First-principles data

- ZnGeF<sub>4</sub> (space group No. 2): r2SCAN+rVV10 electron mass within layers 0.78 m_e, electron density of states mass 0.79 m_e, effective density of conduction states at 300 K 1.8e+19 per cm³, distance to the next conduction band 0.88 eV, hole mass 2.9 m_e, hole mass within layers 2.3 m_e
- GeTe (space group No. 63): r2SCAN+rVV10 electron mass within layers 0.088 m_e, electron density of states mass 0.43 m_e, effective density of conduction states at 300 K 7e+18 per cm³, distance to the next conduction band 0.20 eV, hole mass 0.075 m_e, hole mass within layers 0.050 m_e; vs observed: GeTe (R3m): hole mass 0.3 m_e (2e+20 carriers per cm³, density-of-states)
- Rh2SeSCl2 (space group Cm): r2SCAN+rVV10 electron mass within layers 0.49 m_e, electron density of states mass 0.97 m_e, effective density of conduction states at 300 K 2.4e+19 per cm³, distance to the next conduction band 0.58 eV, hole mass 1.6 m_e, hole mass within layers 1.7 m_e
- Tl<sub>2</sub>BaTcBr<sub>8</sub> (space group No. 10): r2SCAN+rVV10 electron mass within layers 11 m_e, electron density of states mass 5.1 m_e, effective density of conduction states at 300 K 2.9e+20 per cm³, distance to the next conduction band of its spin 0.08 eV, hole mass 1.4 m_e, hole mass within layers 1.5 m_e